According to DD-PBE0 on HSE06 geometries, a substitutional Sc impurity at the Al site paired with a substitutional Si impurity at the Al site in w-AlN (charge 0, spin 1/2, about C1 symmetry, nucleus: Al with 4 N at 1.90 to 1.94 Å, 2.94 Å from the atom with the most spin) has a ²⁷Al quadrupolar coupling constant of -2.75 MHz and a Voronoi spin population of the atom of 0.157 electrons.

At the DLPNO-CCSD(T)/CBS//B3LYP-D4 plus ωB97M-V/SMD solvation level, the aqueous cleavage of the Si-O bond of Si(OH)2F-OH by HO2⁻ (keeping its O-O bond) (3 additional explicit water molecules, 1 M etchant, associative mechanism) (remark: this method missed its lab check) shows a free energy of the pre-reaction complex with respect to the isolated reactants at 25 °C of -17.7 kJ mol⁻¹, a relative Gibbs energy of TS1 (Si-O formation, 25 °C, separated reactants taken as zero) of 12.6 kJ mol⁻¹, a G_rel of the intermediate (adduct, 25 °C, separated reactants as reference) of -21.7 kJ mol⁻¹, a Gibbs free energy of TS2 (Si–O bond cleavage with H transfer) relative to the separated reactants at 25 °C of 40.6 kJ mol⁻¹ and a relative Gibbs energy of the post-reaction complex (25 °C, separated reactants as zero) of -4.6 kJ mol⁻¹.

According to HSE06 hybrid DFT, a substitutional Al impurity at the Si site paired with a substitutional B impurity at the C site in 4H-SiC (lowest formation energy configuration for each q) (remark: not checked against measurements) has a ΔE_form at ε_vol = -1.5% (hydrostatic), q = +4, EF at VBM of 6 meV, a ΔE_form at ε_vol = +1.5% (hydrostatic), q = +4, EF at VBM of -14 meV, a change in defect formation energy at -2% biaxial strain in the (001) plane for charge state +4, with the Fermi level at the VBM of 270 meV, a formation energy at -1% strain under [100] uniaxial stress relative to the unstrained crystal, charge state +4, energetically most favourable orientation, Fermi level at the valence band maximum of 266 meV and a formation energy at +1% strain under [100] uniaxial stress relative to the unstrained crystal, charge state +4, energetically most favourable orientation, Fermi level at the valence band maximum of 132 meV.

According to optB88-vdW//rev-vdW-DF2, CHOH* on (CH3)3CN-precovered Mo(110), 2.9 (CH3)3CN nm⁻² (1.75 nm² of surface per periodic cell) (remark: the same calculation in rev-vdW-DF2 missed its lab check on clean surfaces) has a formation energy referenced to gas-phase CH4, H2O and H2 of 1.18 eV.